Calculated properties

Co0.5Ir1.5Al9 [P21/c], substitutionally disordered alloy; r²SCAN; mixing enthalpy 3.7 meV per atom; regular-solution interaction parameter 0.110 eV per shared site; calculated density 5.37 g/cm³; (V − V_Vegard)/V_Vegard 0.1 %
Nb3Te0.5Pb0.5 [Pm-3n], substitutionally disordered alloy; r²SCAN; mixing enthalpy -32.1 meV per atom; regular-solution interaction parameter -0.514 eV per shared site; net spin magnetization 0.00 μB/atom; calculated density 9.91 g/cm³; (V − V_Vegard)/V_Vegard -0.1 %
In2.167Sc3.833WO12 [R-3], substitutionally disordered alloy; r²SCAN; mixing enthalpy 14.6 meV per atom; regular-solution interaction parameter 0.200 eV per shared site; calculated density 5.95 g/cm³; (V − V_Vegard)/V_Vegard 0.2 %
Ca0.9Sr0.1MoO4 [I41/a], substitutionally disordered alloy; r²SCAN; mixing enthalpy 2.2 meV per atom; regular-solution interaction parameter 0.146 eV per shared site; calculated density 4.32 g/cm³; (V − V_Vegard)/V_Vegard 0.0 %